Q: What does HSE06 ΔSCF on r2SCAN+rVV10 geometries give for an N atom (in C8H25N4Ti; bonded to H, 2 C and Ti; donating an H bond to O) of reacted Ti(NMe2)4 (turned into C8H25N4Ti (with H from the slab, on O)) on hydroxylated anatase TiO2(001), with 4.7 terminal OH per nm² (coverage 0.78 per nm²) (remark: not checked against measurements; the real surface's full reconstruction is left out; other products may be lower)?
A: The N 1s BE shift (ref. N bonded to 2 C and Ti in TDMAT gas) is 2.80 eV.

Task: estimate the PBEsol ΔSCF on r2SCAN+rVV10 geometries result for an N atom (bonded to 2 C and Si, and to Hf of the surface) of intact adsorbed SiH3(NMe2) on hydroxylated (-111) face of monoclinic-phase HfO2 bearing 2.3 terminal and 2.3 bridging OH groups per square nanometer (areal coverage of 0.76 per square nanometer) (remark: not checked against measurements).
Answer: core-level N 1s binding-energy shift (relative to N bonded to 2 C and Si in gaseous SiH3(NMe2)) -1.07 eV

Task: estimate the HSE06 ΔSCF on r2SCAN+rVV10 geometries result for an N atom (in C4H13N2OSi; bonded to 2 C and Si; one of 2 alike) of the adsorbed product of the step O-SiH(NMe2)2* + H2O2 → O-Si(NMe2)2(OH)* + H2O (earlier: SiH(NMe2)3 binds at O-H and loses NMe2 as HNMe2) on (101) surface of α-cristobalite SiO2 with a single-silanol density of 4.9 nm⁻² (areal coverage of 0.61 per square nanometer) (remark: not checked against measurements; the product may have lower forms).
Answer: N 1s CLS (ref.: N bonded to 2 C and Si in SiH(NMe2)3 gas) 0.54 eV

Q: What does HSE06 ΔSCF on r2SCAN geometries give for N_Ge–Sb_Ge in diamond-cubic germanium (at the measured lattice, charge 0, atom: N with 3 Ge at 1.94 to 1.95 Å, part of the defect) (remark: such values missed their lab check; one k-point can split like atoms by about 0.3 eV)?
A: The N 1s core-level binding energy shift relative to substitutional N on the Ge site in charge state -1 is 0.24 eV.

Q: What does PBEsol ΔSCF on r2SCAN+rVV10 geometries give for an N atom (in C2H8N, which has no bond to the surface; bonded to 2 H and 2 C; donating 2 H bonds to O) of reacted HNMe2 (turned into C2H8N (with H from the slab, with no bond to the surface)) on (0001) face of alpha-phase Al2O3, hydroxylated to 5.1 terminally bound and 5.1 bridge-bonded OH per nm² (areal coverage of 0.73 per square nanometer) (remark: not checked against measurements; other products may be lower)?
A: The N 1s CLS vs. N bonded to H and 2 C in gas-phase HNMe2 is 2.45 eV.

Q: What does HSE06 ΔSCF on r2SCAN geometries give for Be_Al–V_N in 2H-aluminium nitride (charge 0, atom: N with 1 Be at 1.71 Å and 3 Al at 1.88 Å, 1.7 Å from the defect) (remark: such values missed their lab check)?
A: The N 1s core-level shift (CLS) referenced to the ideal bulk crystal is -0.22 eV.

Q: What does PBEsol ΔSCF on HSE06 geometries give for an N atom (bonded to 2 Al at 1.80 to 1.81 Å and 1 Ga at 1.84 Å; 0.0 Å from the defect's centre; 0.9 Å into the Al0.25Ga0.75N from the interface at the N face (000-1) of Al0.25Ga0.75N) at an N dangling bond (backed by two Al and one Ga) (charge -1; 0.9 Å into the Al0.25Ga0.75N from the interface at the N face (000-1) of Al0.25Ga0.75N) in a stack of Si3N4 on the polar faces of Al0.25Ga0.75N (remark: atoms' shifts narrowly missed their lab check; one small model of the interface)?
A: The ΔBE (N 1s, same atom, with defect minus without) is -2.74 eV, the N 1s initial-state shift referenced to the same atom without the defect is -2.24 eV and the N 1s chemical shift due to final-state effects, relative to the same atom in the defect-free system is -0.50 eV.

Task: estimate the PBEsol ΔSCF on r2SCAN+rVV10 geometries result for an N atom (in C6H18N3Sn; bonded to 2 C and Sn, and to In of the surface; one of 2 alike) of the adsorbed product of the step O-H* + Sn(NMe2)4 → O-Sn(NMe2)3* + HNMe2 on hydroxylated bixbyite In2O3(111) surface with 3.4 bridging OH groups per nm² (areal coverage of 0.56 per square nanometer) (remark: not checked against measurements; the product may have lower forms).
Answer: N 1s core-level shift (CLS) referenced to N with 2 C and one Sn as bonded neighbors in the isolated Sn(NMe2)4 molecule -0.26 eV

Task: estimate the PBEsol ΔSCF on HSE06 geometries result for an N atom (bonded to 1 Al at 1.90 Å and 3 Ga at 1.96 to 1.97 Å; 3.5 Å from the defect's centre; 3.5 Å into the Al0.25Ga0.75N from the interface at the N face (000-1) of Al0.25Ga0.75N) at an N dangling bond (backed by three Ga) with S in place of the N (charge 0; 0.5 Å into the Al0.25Ga0.75N from the interface at the N face (000-1) of Al0.25Ga0.75N) in a stack of Al2O3/Al0.25Ga0.75N(0001) interface (remark: atoms' shifts narrowly missed their lab check; one small model of the interface; the glass has partly ordered).
Answer: N 1s BE shift (reference: mean line position inside defect-free Al0.25Ga0.75N) 0.18 eV, initial-state N 1s CLS vs. the mean line of the defect-free Al0.25Ga0.75N interior 0.20 eV and N 1s core-level shift due to final-state screening, measured from the interior average of the Al0.25Ga0.75N with the defect absent -0.02 eV

Q: What does PBEsol ΔSCF on r2SCAN+rVV10 geometries give for an N atom (in H8NSi3; bonded to 3 Si, and to Cu of the surface) of reacted trisilylamine (split into H8NSi3 (on Cu) and H (on Cu)) on bare Cu(100) slab (areal coverage of 0.99 per square nanometer) (remark: not checked against measurements; other products may be lower)?
A: The work-function-corrected N 1s binding energy shift vs. N with 3 bonded Si neighbours in SiH3(NSi2H6) vapour (Φ of the adsorbate-free surface added) is -1.34 eV.

Task: estimate the PBEsol ΔSCF on r2SCAN+rVV10 geometries result for an N atom (in C8H24N4Ta; bonded to 2 C and Ta, and to Ti of the surface; one of 2 alike) of reacted Ta(NMe2)5 (split into C8H24N4Ta (on Si and Ti) and C2H6N (on Ti)) on clean C54-TiSi2(001) (areal coverage of 0.64 per square nanometer) (remark: not checked against measurements; the thin slab distorts; the surface is metastable, as it has a lower form; other products may be lower).
Answer: core-level N 1s binding-energy shift (relative to N bonded to 2 C and Ta in gaseous Ta(NMe2)5, a mean over 5 such atoms, after adding the adsorbate-free surface's work function) -0.79 eV

Q: What does PBEsol ΔSCF on r2SCAN+rVV10 geometries give for an N atom (in C9H17N2Zr; bonded to 2 C and Zr; accepting an H bond from N; one of 2 alike) of the adsorbed product of the step N-H* + ZrCp(NMe2)3 → N-Zr(C5H5)(NMe2)2* + HNMe2 on (0001) face of beta-Si3N4 bearing 6.0 NH2 and 6.0 NH species per square nanometre (areal coverage of 0.67 per square nanometer) (remark: not checked against measurements; the product may have lower forms)?
A: The shift in N 1s binding energy from N bonded to 2 C and Zr in gas-phase ZrCp(NMe2)3 (mean over 3 atoms) is -0.96 eV.